Computed values

We ran r2SCAN on Ni2Pd4P3 in Amm2, orthorhombic and found that its first-neighbor distance r(Ni–P) is 2.24 Å and its first-neighbor distance r(Pd–P) is 2.37 Å.
We ran r2SCAN on Gd2Cu2O2TeS in P4mm, tetragonal and found that its first-neighbor distance r(Gd–O) is 2.27 Å, its first-neighbor distance r(Cu–S) is 2.36 Å and its first-neighbor distance r(Cu–Te) is 2.69 Å.